{"formula": "hexagonal LaYO3", "sg": "P-6m2", "case": "+0.8% biaxial strain in the (0001) plane", "xc": "RS-DDH", "theoretical VBM–CBM gap [eV]": 4.11}
{"formula": "rhombohedral RbTaI6", "sg": "R-3m", "xc": "PET-MAD-S 1.6 (machine-learned potential)", "remark": "doubtful: it relaxed to a cell whose proportions differ from the given one's by over 8%", "formation enthalpy [eV atom⁻¹]": -0.99}
{"formula": "monoclinic PbHgSSe", "sg": "Cm", "xc": "PBEsol0", "theoretical VBM–CBM gap [eV]": 0.94}
{"formula": "monoclinic Nb3PtO8", "sg": "Cm", "xc": "HSE06", "N(E) within ~0.4 eV of EF [states/eV per atom]": 0.228}
{"formula": "tetragonal MoNb9", "sg": "P4/mmm", "xc": "PBEsol", "V/N [Å3/atom]": 17.2}
{"formula": "cubic perovskite SrTaO3", "sg": "Pm-3m", "xc": "v2-sregTM", "N(E) within ~0.2 eV of EF [states/eV per atom]": 0.233}
{"formula": "tetragonal Zr3Pt4Sb4", "sg": "I-42m", "xc": "PBEsol", "hole conductivity effective mass (directional harmonic mean) [m_0]": 0.483, "arithmetic mean of the Voigt and Reuss shear moduli [GPa]": 51.75, "VRH-averaged elastic modulus E [GPa]": 136.6, "c11 [GPa]": 183.5, "c12 [GPa]": 99.51}
{"formula": "orthorhombic In4S2SeTe3", "sg": "Imm2", "xc": "PBEsol", "V/N [Å3/atom]": 25.7}
{"formula": "monoclinic C6H9N3S2", "sg": "P2_1", "case": "+2.4% biaxial strain in the (001) plane, other dimensions held", "xc": "r²SCAN+D3(BJ)-ATM", "effective mass of electrons [m_0]": 2.78}
{"formula": "orthorhombic IrCr2SbO8", "sg": "Cmmm", "xc": "LDA", "remark": "doubtful: it includes the strain energy of another functional's geometry", "formation enthalpy [eV atom⁻¹]": -1.81}
{"formula": "tetragonal LaBi", "sg": "P4/mmm", "xc": "PBEsol+D3", "N(E) within ~0.2 eV of EF [states/eV per atom]": 0.466}
{"formula": "orthorhombic Si5GeC4", "sg": "Imm2", "case": "-2% uniaxial strain along [100]", "xc": "r2SCAN", "V/N [Å3/atom]": 11.8}